Computed values

compound & symmetry & system & functional & remark & result \\
\hline
amorphous InGaZnO4 (cooled at 270 K/ps) & - & O atom (neighbours Ga at 1.82 Å (which has 4 O), In at 2.11 Å (5 O), In at 2.12 Å (4 O); 2.46 Å from the defect) at an O vacancy holding one H (charge 0; as H on metal; the missing O was bonded to 1 In, 1 Ga and 1 Zn; nearest metals Zn at 1.7 Å, In at 2.1 Å, Ga at 2.5 Å, Zn at 3.2 Å and Zn at 3.5 Å) & DFT (r2SCAN) & a learned potential made the glass; this form is never the stable one in HSE06 & l = 0 component of the spin population in the atom's PAW augmentation sphere 0.004 electrons; p-electron spin moment of the atom within its PAW sphere 0.054 electrons \\
gas-phase reaction Ga(OtBu)3 + H2S → Ga(OtBu)2(SH) + tBuOH & - & - & r2SCAN-D4//PBE0-D3(BJ) & not checked against measurements; the saddle lies below the separated products; the reactants first form a complex; the barrier from the reactants' complex may be much higher & ΔH^‡ at 298 K for one step, referenced to isolated reactants -35.2 kJ/mol \\
monoclinic HfO2 & P21/c & F on O's site next to interstitial H, on the O site with 3 Hf neighbours at a mean 2.08 Å, net spin 1 μB at charge +1 and 0 μB at charge 0, in a metastable form at charge +1 & DD-r2SCAN & one charge is never the lowest (negative U); the host also self-traps holes; such values missed their lab check & vertical optical emission energy, defect to valence band, charge 0 before capture 0.91 eV; vertical valence-band-to-defect transition energy, initial charge +1 5.03 eV \\
Si(111), with one Cl on each top Si atom & - & etch step (*Si)2SiCl2 + F2(g) → (*Si)SiCl2F + *SiF (F2 breaking the Si-Si back bond; once the site has reacted with 1 Cl2), 1.15 nm² cell & r2SCAN+rVV10 & a structure isn't fully relaxed; an adsorbed atom starts beneath the surface; includes the strain of a crowded layer & Si-F distance at the transition state (a bond that the reaction forms, shorter of two) 3.23 Å; Si-F distance at the transition state (a bond that the reaction forms, longer of two) 3.68 Å; F-F distance at the transition state, a bond that the reaction breaks 1.49 Å; Si-Si distance at the transition state, a bond that the reaction breaks 2.50 Å; lower bound on the magnitude of the transition-state imaginary frequency 176 cm-1 \\
SiH4 adsorbed on Si-terminated TiSi(210) (axes b < c < a) & - & - & detailed balance with unit sticking on optB88-vdW//rev-vdW-DF2 & the same calculation in rev-vdW-DF2 missed its lab check on binding energies & log10 of the thermal desorption rate constant k_des in s⁻¹ at 200 °C 5.8; log10 of the thermal desorption rate constant k_des in s⁻¹ at 300 °C 7.6; log10 of the thermal desorption rate constant k_des in s⁻¹ at 400 °C 8.8 \\
titanium (Ti) & P6_3/mmc & sulfur interstitial at an ⟨a⟩ edge dislocation with {10-10} glide plane, Burgers vector 1/3⟨11-20⟩, line along [0001], glide plane (1-100), one defect per 9.2 Å of line & DFT-PBEsol & the same calculation in r2SCAN missed its lab check in other metals & dislocation binding energy Eb (Eb > 0 means attraction) 0.78 eV \\
1,2,4-triazole adsorbed on β-Si3N4(0001) with 6.0 F and 6.0 NH per nm² & - & coverage 0.67 per nm², intact & rev-vdW-DF2//r2SCAN+rVV10 & not checked against measurements & Ead (negative values indicate attraction to the surface) -0.49 eV \\
bare W(110) & - & H2O adsorbed on a full inhibitor layer of chlorotrimethylsilane (bound by SiMe3Cl → SiC3H9* + Cl*; 2.0 per nm²), 1.48 nm² cell, gas at 10 Pa & transition-state theory on r2SCAN+rVV10 & this method missed its lab check on layers' densities and losses; includes a rearrangement of the surface & log10 θeq of the intact molecule at 250 °C, neglecting reactions -6.3 \\
atomic Br surface species on the Si-terminated (10-12) face of TaSi2 & - & - & optB88-vdW//rev-vdW-DF2 & the same calculation in rev-vdW-DF2 missed its lab check & adsorption energy, with more negative values meaning stronger binding -3.12 eV; formation energy referenced to gas-phase HBr and H2 -1.49 eV \\
Y-doped polar orthorhombic HfO2 (Pca2₁) with Y on 6.25% of cation sites, compensating vacancies on 1.56% of O sites, and the dopants filling adjacent cation planes normal to b in turn & - & stress-free, Hf30Y2O63 cell, uniform polarization reversal with the polar and spacer layers swapping roles & DFT-PBEsol & the same calculation in r2SCAN+rVV10 missed its lab check; another path to the same state is lower; real films switch at far lower fields & intrinsic Ec from the steepest slope of the path (forward) 17.4 MV/cm; backward intrinsic coercive field (maximum-slope estimate from the switching path) 16.5 MV/cm \\
single titanium solute atom on a substitutional site 4.1 Å below the (111) surface of copper & - & - & rev-vdW-DF2 & - & height of the titanium atom over the uppermost atoms of the pristine surface -4.09 Å; off-center displacement of Ti 0.06 Å; closest titanium–copper contact distance 2.57 Å; atoms-in-molecules (AIM) charge of titanium 1.23 e; maximum host-atom displacement 0.08 Å \\
bare Mo(110) & - & reaction Mo(NtBu)2(NMe2)2 → Mo(NtBu)2(NMe2)* + NMe2* (Mo(NtBu)2(NMe2)2 = bis(tert-butylimido)bis(dimethylamido)molybdenum) at a full inhibitor layer of acetylacetone (enol) (bound by Hacac → C5H7O2* + ½ H2; 3.3 per nm²), less one molecule per cell,, 1.54 nm² cell & r2SCAN+rVV10 & not checked against measurements & ETS relative to the separated reactants 0.82 eV; surface reaction barrier starting from the adsorbed state 1.78 eV; change in transition-state energy due to the inhibitor (inhibited − uninhibited, most favorable site on each) 5.47 eV \\
beta-carborundum & - & Ni_Si defect, charge -1, 3 unpaired electrons, no free-carrier scattering, 1e20 defects/cm³ & PBEsol (partly with r2SCAN force constants) + T-matrix and Boltzmann transport & the same calculation in r2SCAN missed its lab check on dopants that give free carriers; leaves out scattering by the defect's spin or reorientation; from a small supercell, whose images affect the defect strongly & ⟨τph-def⁻¹⟩ at 2 THz (mass difference only) 0.099 ns⁻¹; ⟨τph-def⁻¹⟩ at 3 THz (mass difference only) 0.62 ns⁻¹; ⟨τph-def⁻¹⟩ at 4 THz (mass difference only) 2.7 ns⁻¹; ⟨τph-def⁻¹⟩ at 6 THz (mass difference only) 41 ns⁻¹; ⟨τph-def⁻¹⟩ at 8 THz (mass difference only) 89 ns⁻¹; ⟨τph-def⁻¹⟩ at 12 THz (mass difference only) 40 ns⁻¹ \\
pair of neutral Al and W atoms in vacuum & - & lowest electronic state found, head-on collision, by centre-of-mass energy & scalar-relativistic ωB97M-V & not checked against measurements; lacks spin-orbit coupling, which matters here & closest-approach distance at 1 eV 1.945 Å; closest-approach distance at 3 eV 1.805 Å; closest-approach distance at 10 eV 1.566 Å; closest-approach distance at 30 eV 1.306 Å; closest-approach distance at 100 eV 1.032 Å \\
nickel monoaluminide (NiAl) & Pm-3m & [001]-oriented step edge on the (110) face, unreconstructed, one layer high, from the vicinal (320) surface with terraces 10.1 Å wide, second lowest-energy edge termination in PBEsol at midway chemical potentials, whose least coordinated atom is Ni with 8 neighbours, with 0.5 fewer Al atoms per period than the crystal and its terraces would have, for the Al atom with 13 neighbours within 2.98 Å & DFT-PBEsol & - & outward displacement from the bulk position normal to the vicinal surface 0.02 Å; average change from bulk in the lengths of bonds to neighboring atoms -0.3 % \\
Al-doped polar orthorhombic ZrO2 (Pca2₁) with Al on 6.25% of cation sites and charge-compensating vacancies on 1.56% of O sites & - & (111) film at -1% biaxial strain, one quasi-random Zr30Al2O63 cell & DFT (r2SCAN) & not checked against measurements; the polar phase is strongly distorted & calculated electronic band gap (counting any defect levels) 4.10 eV \\
bare Ru(0001) & - & surface Ru atom (bonded to 9 Ru, and to Ti of the adsorbate; level with the adsorbate-free surface's top heavy atom; one of 2 alike) beside the adsorbed product of the step Ti(NMe2)3* → Ti(NMe2)2* + NMe2* (earlier: Ti(NMe2)4 dissociates at its bond to NMe2), coverage 0.99 per nm² & r2SCAN+rVV10 & the product may have lower forms & Ru-Ru bond length (min) 2.59 Å; d_max(Ru–Ru) 2.85 Å; distance from surface Ru to the bonded Ti atom of the adsorbate 2.51 Å \\
a-GaZnO (Ga:Zn = 5:1) & - & O atom (neighbours Ga at 1.89 Å (which has 3 O), Ga at 1.95 Å (4 O), Ga at 1.97 Å (6 O), Zn at 2.04 Å (4 O); 2.46 Å from the defect) at an O vacancy (charge +1; the missing O was bonded to 3 Ga and 1 Zn; nearest metals Ga at 1.7 Å, Ga at 2.1 Å, Ga at 2.1 Å, Zn at 2.7 Å and Ga at 3.5 Å) & HSE06 on r2SCAN geometries & not checked against measurements; a learned potential made the glass; this form is never the stable one in HSE06 & A_iso(¹⁷O) -55.8 MHz; ¹⁷O HFC tensor principal value of least magnitude -45.5 MHz; intermediate-magnitude principal value of the ¹⁷O hyperfine tensor -45.7 MHz; ¹⁷O hyperfine tensor eigenvalue of greatest magnitude -76.2 MHz \\
Co(CO)(NO)* dissociation into Co(CO)* and NO* on the Co/Si-terminated CoSi2(110) surface & - & - & harmonic transition-state theory on rev-vdW-DF2 & this method missed its lab check on barriers & log10 of the forward rate constant in s⁻¹ at 200 °C 11.5; log10 of the forward rate constant in s⁻¹ at 300 °C 11.7; log10 of the forward rate constant in s⁻¹ at 400 °C 11.8; log₁₀(k_−1/s⁻¹), reverse step, per site with θ = 1 for each reacting adsorbate, T = 300 °C 2.5 \\
hexagonal gallium mononitride & - & nearest-neighbor As_N–H_i pair, charge +1 & DFT (r2SCAN) & - & average net Bader charge of 2 gallium atoms at a distance of 3.1 Å from the defect centre 1.43 e; Q_N (Bader, single atom at r = 3.5 Å from the defect centre) -1.60 e; Q_Ga (Bader, single atom at r = 3.8 Å from the defect centre) 1.64 e; Q_Ga (Bader, single atom at r = 4.2 Å from the defect centre) 1.63 e; Q_N (Bader, single atom at r = 4.2 Å from the defect centre) -1.62 e \\
ordered Hf0.5Zr0.5O2 & Cmmm & C_i defect, with the pure elements as reservoirs & r2SCAN with HSE06 band edges & a lower state may be missing; not checked against measurements & defect formation enthalpy with the Fermi energy at midgap 3.74 eV; preferred defect charge q with the electron chemical potential at mid-gap 4 e \\
sulfur replacing one host atom in the outermost plane of the niobium (110) surface & - & S relaxes off the site & RPBE on rescaled rev-vdW-DF2 geometries & the same calculation in rev-vdW-DF2 missed its lab check on pure metals & substitutional formation energy E_f (μ_S from gaseous H2S minus H2, μ_Nb from bulk solid Nb) -1.58 eV; ΔE_seg (this site minus the equivalent site at 4.6 Å depth) -1.66 eV \\
α-cristobalite SiO2(101) with 4.9 single silanols per nm² & - & O atom (in C2H6AlO3; bonded to H and O; donating an H bond to O) of the adsorbed product of the step O-AlMe2* + O3 → O-AlMe(CH2-OOOH)* (earlier: AlMe3 monomer binds at O-H and loses Me as CH4), coverage 0.61 per nm² & r2SCAN ΔSCF on r2SCAN+rVV10 geometries & not checked against measurements; the product may have lower forms & O 1s BE shift due to initial-state effects (reference: O attached to one O in an isolated O3 molecule) -1.31 eV \\
gaseous GeBrI & - & name: bromoiodogermylene & binary-encounter-Bethe (BEB) theory on Hartree-Fock orbitals with an ωB97M-V threshold & not checked against measurements & Maxwellian electron-impact ionization rate coefficient at Te = 2 eV 6.4e-16 m³/s; Maxwellian electron-impact ionization rate coefficient at Te = 3 eV 4.7e-15 m³/s; Maxwellian electron-impact ionization rate coefficient at Te = 5 eV 2.7e-14 m³/s; Maxwellian electron-impact ionization rate coefficient at Te = 10 eV 1.2e-13 m³/s \\
GaAs & F-43m & in compression along [110], other stresses relaxed & DFT (r2SCAN) & - & length of the most stretched Ga–As bond at 0% compressive strain 2.455 Å; length of the most stretched Ga–As bond at 0.8% compressive strain 2.455 Å; length of the most stretched Ga–As bond at 2% compressive strain 2.453 Å; length of the most stretched Ga–As bond at 4% compressive strain 2.452 Å; length of the most stretched Ga–As bond at 6% compressive strain 2.448 Å; length of the most stretched Ga–As bond at 8% compressive strain 2.445 Å \\
amorphous 2:1:1 indium-gallium-zinc oxide & - & O atom (bonded to 1 In, 1 Ga and 1 Zn at 1.84 to 2.15 Å), defect-free, quenched sample 4 & HSE06 on r2SCAN geometries & such values missed their lab check; a learned potential made the glass & nuclear quadrupole coupling constant C_Q of ¹⁷O 5.34 MHz \\
gaseous MnCl(CO) & - & name: carbonylchloromanganese & ωB97M-V//ωB97X-D3(BJ) & spin-contaminated; the ion may have a lower form & negative-ion energy change on relaxing from the neutral's geometry 0.11 eV \\
single Nb atom on freestanding pristine monolayer 1H-MoTe2 & - & where it lands, in a periodic sheet of 63 atoms & HSE06+rVV10 on r2SCAN+rVV10 geometries & - & highest occupied level relative to vacuum on the atom side -4.25 eV; lowest unoccupied eigenvalue aligned to the electrostatic vacuum potential on the atom's side -3.49 eV \\
zinc blende Al0.75Sc0.25N with Lu on 4.17% of the cation sites & - & stress-free, one quasi-random Al34Sc12Lu2N48 cell & DFT (r2SCAN) & not checked against measurements & a lattice parameter 4.527 Å \\
H-terminated Ge(100)-(2×1) (one H per dimer atom) & - & etch step (*Ge)2(*GeH)GeF + H2O(g) → (*Ge)2GeF(OH) + *GeH2 (H2O breaking the Ge-Ge dimer bond), 1.28 nm² cell & r2SCAN+rVV10 & - & ΔE_ZPE, adsorbed reactant to TS -0.02 eV; ZPE correction to ETS (referenced to the separated reactants) 0.05 eV; ZPE correction to the reactant adsorption energy 0.07 eV; zero-point vibrational energy (ZPVE) contribution to the reaction energy from isolated reactants to product -0.02 eV \\
freestanding (111)-oriented cubic Fm-3m ZrO2 thin film with a thickness of 5 cation layers & - & at +1.5% biaxial strain, bare, held to its symmetry & r2SCAN+rVV10 & not checked against measurements & relative energy of the identically strained bulk counterpart (unstrained monoclinic P21/c bulk taken as zero) 152.1 meV per cation \\
a-InZnO (In:Zn = 1:1) & - & O atom (bonded to 1 In and 3 Zn; 2.58 Å from the defect) at an O vacancy holding two H (charge 0; as two H on metals; the missing O was bonded to 4 In; nearest metals In at 2.1 Å, In at 2.2 Å, In at 2.2 Å, In at 2.3 Å and Zn at 3.5 Å) & DFT (r2SCAN) & such values missed their lab check; a learned potential made the glass & nuclear quadrupole coupling constant C_Q of ¹⁷O -1.14 MHz; electric field gradient asymmetry parameter 0.87 \\